formula & space group & system & theory & remark & result \\
\hline
monoclinic Ir$_{7}$NiTa$_{4}$ & C2/m & (001) in-plane biaxial strain of -1% & r2SCAN+rVV10+SOC & - & density of states within about 0.4 eV of the Fermi energy 0.522 states/eV per atom; strain-induced change in total energy 5.194 meV per atom; average in-plane stress (σ$_{xx}$ + σ$_{yy}$)/2 (tensile > 0) -5.747 GPa \\
orthorhombic NiCoB & Fmmm & - & AM05 & - & magnetic moment 0.20 μ_B/atom \\
rhombohedral NiIr$_{4}$ & R$\bar{3}$m & (0001) in-plane biaxial strain of -3% & GGA-PBEsol & without LO-TO splitting & top zone-centre optical mode 265 cm⁻¹ \\
tetragonal InPdHf$_{2}$ & P4/mmm & - & HSE & - & bulk modulus B$_{0}$ 120 GPa \\
tetragonal Fe$_{2}$LaC$_{2}$ & I4/mmm & (001) in-plane biaxial strain of +1.5% & MACE-MPA-0 (machine-learned potential) & - & strain-induced change in total energy 3.604 meV per atom; average in-plane stress (σ$_{xx}$ + σ$_{yy}$)/2 (tensile > 0) 3.160 GPa \\
rhombohedral MnNa$_{3}$H$_{6}$ & R$\bar{3}$ & (11$\bar{2}$0) in-plane biaxial strain of -2.4% & HSEsol & - & cell volume per atom 10.2 Å3/atom \\
tetragonal AlCuRh$_{2}$ & P4/mmm & - & optB88-vdW & - & density of states within about 0.2 eV of the Fermi energy 0.982 states/eV per atom; average Fermi velocity 2.864 10⁵ m/s \\
tetragonal OF$_{2}$ & I4$_{1}$/amd & at 2 GPa & PBEsol+D3 & - & cell volume per atom 12.7 Å3/atom \\
rhombohedral Ga$_{2}$AuLa & R$\bar{3}$m & (0001) in-plane biaxial strain of +3% & r²SCAN & - & density of states within about 0.2 eV of the Fermi energy 0.406 states/eV per atom; average Fermi velocity 6.061 10⁵ m/s; strain-induced change in total energy 20.13 meV per atom; average in-plane stress (σ$_{xx}$ + σ$_{yy}$)/2 (tensile > 0) 4.693 GPa \\
orthorhombic SnSTe & I2$_{1}$2$_{1}$2$_{1}$ & - & HSE & - & lattice parameter a 6.105 Å; lattice parameter b 6.726 Å; c 10.50 Å; mass density 4.287 g/cm³; mean nearest-neighbor separation 2.531 Å; shortest center-to-vertex distance in the Te coordination polyhedron 2.741 Å \\
Ti6Nb2VZn3 & Cmmm & +2.4% biaxial strain in the (001) plane & r²SCAN & without LO-TO splitting & top zone-centre optical mode 250 cm⁻¹ \\
monoclinic Mo$_{2}$TaN & C2/m & - & MACE-MPA-0 (machine-learned potential) & - & modulus of rigidity (Hill average) 79.25 GPa; polycrystalline Young's modulus (Hill) 215.4 GPa; VRH Poisson's ratio 0.359; isotropic aggregate V$_{P}$ 5.513 km s⁻¹; isotropic aggregate V$_{S}$ 2.587 km s⁻¹; Debye temperature (elastic) 363.6 K \\
Ta2MoAlN2 & P4/nmm & - & HSE03 & - & density of states within about 0.4 eV of the Fermi energy 0.256 states/eV per atom \\
orthorhombic Sn$_{3}$HgTe$_{3}$Se & Amm2 & at the lattice parameters of PbSn$_{3}$Te$_{3}$Se & GGA-PBEsol & without LO-TO splitting & top zone-centre optical mode 129 cm⁻¹ \\
trigonal AlScYN$_{3}$ & P3m1 & uniaxial [0001] strain of -2% & LAK & - & CBM effective mass 0.33 m0 \\
orthorhombic B$_{4}$PAsSb$_{2}$ & Pmm2 & - & HSE & - & theoretical band gap E$_{g}$ 0.91 eV \\
orthorhombic CoGe$_{2}$ & Cmce & under +1.8% shear between [001] and [100] & CHGNet 0.3.0 (machine-learned potential) & - & lowest Γ-point phonon frequency excluding acoustic modes (imaginary reported as negative) 38.20 cm⁻¹ \\
monoclinic AgCsAsCl$_{6}$ & C2 & +1% strain along the [001] axis, no transverse cell relaxation & WC & doubtful: the average over energy may be far from the value at the Fermi level itself, and can even change the other way & density of states within about 0.2 eV of the Fermi energy 0.580 states/eV per atom \\
orthorhombic GaO & Imm2 & - & revPBE0 & - & theoretical band gap E$_{g}$ 3.57 eV \\
hexagonal AlLaSi & P$\bar{6}$m2 & at the lattice parameters of LaAlGe & r²SCAN & doubtful & average Fermi velocity 4.295 10⁵ m/s \\
cubic SrBaSi & F$\bar{4}$3m & - & GGA-PBEsol & - & lowest Γ-point phonon frequency excluding acoustic modes (imaginary reported as negative) 97.24 cm⁻¹ \\
tetragonal Ag$_{2}$Al & I4/mmm & - & PET-OMAD-S (machine-learned potential) & - & lowest Γ-point phonon frequency excluding acoustic modes (imaginary reported as negative) 126.3 cm⁻¹ \\
YSeO & Cmce & - & HSE & - & bulk modulus B$_{0}$ 102 GPa \\
tetragonal Co$_{2}$CaBP & I4mm & - & GGA-PBEsol & - & density of states within about 0.2 eV of the Fermi energy 0.388 states/eV per atom; modulus of rigidity (Hill average) 81.65 GPa; polycrystalline Young's modulus (Hill) 191.7 GPa; elastic constant C$_{11}$ 281.2 GPa; elastic constant C$_{12}$ 84.68 GPa; elastic constant C$_{13}$ 54.85 GPa \\